First-principles data

| crystal | symmetry | system | theory | result |
|---|---|---|---|---|
| GaB$_{2}$N$_{2}$P | I$\bar{4}$m2 | - | r²SCAN | bulk modulus B 216 GPa |
| AuIn$_{2}$ | Fm$\bar{3}$m | +0.8% biaxial strain parallel to (001) | PET-OMat-S (machine-learned potential) | strain-induced change in total energy 0.791 meV atom⁻¹; mean biaxial stress (tension positive) 0.616 GPa |